DFT results

[PBEsol at r²SCAN's lattice] monoclinic HfO2, Zr_Hf–N_i complex, charge +1, C1 symmetry: interatomic distance d_N–O from the defect N, averaged over 2 adjacent O atoms = 1.476 Å